A substitutional Re impurity at the Si site (ReSi) in quartz (silicon(IV) oxide) in P3221 (in its lowest form at each charge) was studied in DFT (r2SCAN) (remark: the supercell may bias an open shell's anisotropy; not checked against measurements), where its lowest principal value of the elastic dipole tensor for q = +1, E_F = E_VBM (positive = expansive) equals -0.9 eV, its median eigenvalue of P_ij for q = +1 and E_F = E_v (positive = lattice expansion) equals 1.9 eV and its highest elastic dipole principal value for the defect with charge +1, Fermi level at the top of the valence band (expansion positive) equals 3.7 eV.